First-principles data

r2SCAN+rVV10 run on Cs2MgHf2Te6 (C2/m, monoclinic) finished: mean Bader charge (Cs) = 0.78 e, mean Bader charge (Mg) = 1.65 e, mean Bader charge (Hf) = 1.90 e, mean Bader charge (Te) = -1.17 e
r2SCAN meta-GGA run on Ni4CuAl (P-1, triclinic) finished: mean Bader charge (Ni) = -0.45 e, mean Bader charge (Cu) = -0.18 e, mean Bader charge (Al) = 1.97 e
r2SCAN meta-GGA run on Hf3Co2Si3 (Cmcm, orthorhombic) finished: mean Bader charge (Hf) = 1.48 e, mean Bader charge (Co) = -0.79 e, mean Bader charge (Si) = -0.95 e
r2SCAN+U run on K2NaCo(NO2)6 (Fm-3, cubic) finished: mean Bader charge (K) = 0.91 e, mean Bader charge (Na) = 0.91 e, mean Bader charge (Co) = 1.24 e, mean Bader charge (N) = 0.47 e, mean Bader charge (O) = -0.57 e
r2SCAN meta-GGA run on YMgB5O10 (P2_1/c, monoclinic) finished: mean Bader charge (Y) = 2.34 e, mean Bader charge (Mg) = 1.78 e, mean Bader charge (B) = 2.43 e, mean Bader charge (O) = -1.63 e
r2SCAN meta-GGA run on ordered Zr0.8Ti0.2 (Ibam, orthorhombic) finished: mean Bader charge (Zr) = 0.04 e, mean Bader charge (Ti) = -0.18 e
r2SCAN meta-GGA run on BaCa4Ge3 (P4/mmm, tetragonal) finished: mean Bader charge (Ba) = 1.18 e, mean Bader charge (Ca) = 1.30 e, mean Bader charge (Ge) = -2.13 e
r2SCAN+rVV10 run on C18H12Lu2O14 (P-1) finished: mean Bader charge (Lu) = 2.32 e, mean Bader charge (H) = 0.27 e, mean Bader charge (C) = 0.56 e, mean Bader charge (O) = -1.28 e
r2SCAN+rVV10 run on Y5Bi4Te (I4/m, tetragonal) finished: mean Bader charge (Y) = 1.70 e, mean Bader charge (Bi) = -1.75 e, mean Bader charge (Te) = -1.49 e
r2SCAN+rVV10 run on BiSb2As (R3m, rhombohedral) finished: mean Bader charge (Bi) = 0.11 e, mean Bader charge (Sb) = 0.11 e, mean Bader charge (As) = -0.33 e
r2SCAN meta-GGA run on Ba5Ga6H2 (P-3c1, trigonal) finished: mean Bader charge (Ba) = 1.24 e, mean Bader charge (Ga) = -0.79 e, mean Bader charge (H) = -0.75 e
r2SCAN meta-GGA run on FeRu6P4 (P-6m2, hexagonal) finished: mean Bader charge (Fe) = 0.90 e, mean Bader charge (Ru) = 0.03 e, mean Bader charge (P) = -0.27 e
r2SCAN meta-GGA run on Sr3In2Sn4 (C2/m, monoclinic) finished: mean Bader charge (Sr) = 1.37 e, mean Bader charge (In) = -0.13 e, mean Bader charge (Sn) = -0.96 e
r2SCAN+rVV10 run on C4N5S3 (P-1) finished: mean Bader charge (C) = 0.79 e, mean Bader charge (N) = -1.30 e, mean Bader charge (S) = 1.12 e
r2SCAN+rVV10 run on K2Pb2US6 (C2/m) finished: mean Bader charge (K) = 0.83 e, mean Bader charge (Pb) = 1.08 e, mean Bader charge (U) = 2.18 e, mean Bader charge (S) = -1.00 e
r2SCAN meta-GGA run on RbIrPbH6 (P3m1) finished: mean Bader charge (Rb) = 0.83 e, mean Bader charge (Ir) = 0.13 e, mean Bader charge (Pb) = 0.98 e, mean Bader charge (H) = -0.32 e